r2SCAN gives ordered Mg0.5Cd0.5Te0.5Se0.5 [R3m, no. 160] a density ρ of 4.62 g/cm^3, an energy above the lowest-energy combination of other phases of 65 meV per atom and an atomization energy per atom of 2.85 eV atom⁻¹.
r2SCAN predicts that a neutral vanadium-site vacancy in Sr3V2O8 [R-3m, no. 166] has a change in net magnetic moment per vacancy of 1 μ_B.
HSE06 predicts that CsAlSe2 [C2/c] has a calculated minimum vertical gap between the valence and conduction bands of 3.59 eV and a calculated band gap with SOC of 3.57 eV.
r2SCAN predicts that Na3UTe4 [P2/c, no. 13] has a density ρ of 5.24 g/cm^3, an energy above the lowest-energy combination of other phases of 22 meV per atom and an atomization energy per atom of 3.30 eV atom⁻¹.
r2SCAN+U gives a neutral Al-site vacancy in AlCrW2O8 [P2/c, no. 13] (Al-rich) a ΔEf of 5.12 eV.
HSE06 gives spinel CuAl5S8 a calculated minimum vertical gap between the valence and conduction bands of 2.51 eV.
r2SCAN predicts that Y2ScPt [Pnma, no. 62] has a total magnetic moment per atom of 0.00 μB/atom.
r2SCANh gives TlLu7Ta8O32 [C2, no. 5] a density ρ of 9.57 g/cm^3 and an energy above the lowest-energy combination of other phases of 4 meV per atom.